With WC, we obtain for rhombohedral AlGa6P4As3 (space group R3m) an electron effective mass m* of 0.09 m_e.
Calculations on monoclinic ordered Mg0.375Zn0.625S (space group Pm) ((100)-plane biaxial strain: +2%) with DFT-LDA yield an electron effective mass m* of 0.19 m_e.
Experimentally, SiC (phase not stated) has an electron mass of 0.6 m_e (mean value). Calculations on 10H-SiC (space group P3m1) with DFT (PBE) yield an electron effective mass m* of 0.49 m_e.
Calculations on Li2TaNbO6 (space group Fm-3m) (at 10 GPa) with r2SCAN meta-GGA (remark: doubtful) yield an electron effective mass m* of 0.41 m_e.
Calculations on orthorhombic ZnSnCd2O4 (space group Amm2) with DFT (PBEsol) (remark: doubtful: the gap is so narrow that the bands may be inverted) yield an electron effective mass m* of 0.60 m_e.
With mBJ, we obtain for orthorhombic Ge2CO6 (space group C222) (in the Si2CO6 lattice) an electron effective mass m* of 0.60 m_e.
In the lab, unstrained BP (zincblende, F-43m) shows an electron mass of 0.67 m_e (300 K). Calculations on hexagonal BP (space group P-6m2) ((0001)-plane biaxial strain: -1%) with rev-vdW-DF2 yield an electron effective mass m* of 0.32 m_e.
Calculations on orthorhombic Ti2ZrHfO8 (space group Imm2) with DFT (PBEsol) yield an electron effective mass m* of 1.18 m_e.
As measured, Si3N4 (amorphous) has an electron mass of 0.5 m_e (film, approximate value). Calculations on willemite-II Si3N4 with GLLB-SC (remark: doubtful) yield an electron effective mass m* of 0.80 m_e.
Calculations on trigonal Sc2YLaO6 (space group P-3m1) ((10-10)-plane biaxial strain: +2%) with DFT (PBE) yield an electron effective mass m* of 0.98 m_e.
With DFT (PBE), we obtain for chalcopyrite NaPN2 (space group I-42d) (-2.4% biaxial strain in the (001) plane, other dimensions held) an electron effective mass m* of 0.81 m_e.
With DFT (PBE), we obtain for tetragonal TiHfPb2O6 (space group P4/mmm) (remark: doubtful) an electron effective mass m* of 0.78 m_e.
Calculations on cubic Ti2SrBaO6 (space group Fm-3m) (shear strain of +3.38% between the [001] and [110] directions) with optB88-vdW yield an electron effective mass m* of 0.57 m_e.
With vdW-DF-C09, we obtain for GaAlO3 (space group Cm) (-0.8% biaxial strain in the (001) plane) an electron effective mass m* of 0.30 m_e.
Calculations on PbGeSi14 (space group P-42m) with rSCAN (remark: doubtful: the gap is so narrow that the bands may be inverted) yield an electron effective mass m* of 0.21 m_e.
With DFT (PBEsol), we obtain for monoclinic Al2Ga2SiO8 (space group Cm) (biaxially strained by +1.5% in the (001) plane, cell otherwise fixed) an electron effective mass m* of 0.35 m_e.